Computed values

* tetragonal Dy$_3$MgMn$_4$Si$_4$ (dysprosium magnesium manganese silicide) (P4mm): r2SCAN meta-GGA (remark: 4f moments left out) largest atomic moment 3.50 μB, magnetisation 0.00 T, size of the spin polarisation at Fermi level 0.00 %, lead of parallel spins over the best other order -127 meV per magnetic atom
* rhombohedral Ba$_2$NiTeO$_6$ (R$\bar{3}$m): r2SCAN meta-GGA largest atomic moment 1.61 μB, magnetisation 0.00 T, lead of parallel spins over the best other order -22 meV per magnetic atom
* rhombohedral TiCrC$_2$ (titanium chromium carbide) (R$\bar{3}$m): r2SCAN meta-GGA (remark: the magnetic order is undecided) largest atomic moment 1.77 μB, magnetisation 0.55 T, size of the spin polarisation at Fermi level 71 %, lead of parallel spins over the best other order 1 meV per magnetic atom
* tetragonal Mg$_4$MnTe$_5$ (magnesium manganese telluride) (I$\bar{4}$): r²SCAN+rVV10 largest atomic moment 4.41 μB, magnetisation 0.00 T, lead of parallel spins over the best other order -1 meV per magnetic atom